DFT results

Task: estimate the DFT-HSE06 result for Mn4VN5 (P63/mmc).
Answer: computed electronic band gap 0.00 eV

Q: What does DFT-HSE06 give for Cd14TiTe16 (P-42m)?
A: The computed electronic band gap is 1.22 eV.

Q: What does DFT-HSE06 give for LuAcS3 (Pnma)?
A: The computed electronic band gap is 1.49 eV.

Task: estimate the r2SCANh result for AgIn<sub>7</sub>V<sub>7</sub>O<sub>32</sub>Cl (P1).
Answer: computed electronic band gap 2.99 eV

Q: What does DFT-HSE06 give for W<sub>2</sub>NiMg<sub>2</sub>TeO<sub>12</sub> (P2/c)?
A: The computed electronic band gap is 4.53 eV.

Task: estimate the r2SCAN+rVV10 result for Zn<sub>12</sub>Nb<sub>4</sub>Sr<sub>2</sub>Na (R3m).
Answer: computed electronic band gap 0.00 eV

Q: What does DFT-r2SCAN give for BaHf3N4 (R-3m)?
A: The computed electronic band gap is 0.00 eV.

Task: estimate the DFT-HSE06 result for Ga<sub>2</sub>InF<sub>9</sub> (P321).
Answer: computed electronic band gap 6.91 eV

Q: What does DFT-r2SCAN give for TlScZr2Se6 (P-31m)?
A: The computed electronic band gap is 0.98 eV.

Task: estimate the vdW-DF-cx result for Y<sub>3</sub>O<sub>3</sub>SeCl (R-3m).
Answer: computed electronic band gap 2.26 eV

Q: What does DFT-r2SCAN give for InNi<sub>5</sub>Ca (R-3m)?
A: The computed electronic band gap is 0.00 eV.

Q: What does DFT-HSE06 give for Mg11V10O21 (C2/m)?
A: The computed electronic band gap is 2.89 eV.

Q: What does DFT-HSE06 give for SnNa<sub>2</sub>Se<sub>2</sub>S (C2/m)?
A: The computed electronic band gap is 1.72 eV.

Q: What does DFT-HSE06 give for Ga<sub>5</sub>NaS<sub>8</sub> (P-4)?
A: The computed electronic band gap is 2.69 eV.

Task: estimate the DFT-HSE06 result for VZnBiCaO<sub>6</sub> (Ama2).
Answer: computed electronic band gap 4.29 eV

Task: estimate the DFT-HSE06 result for TiHfGaZn<sub>6</sub>O<sub>4</sub>N<sub>5</sub> (Cc).
Answer: computed electronic band gap 3.02 eV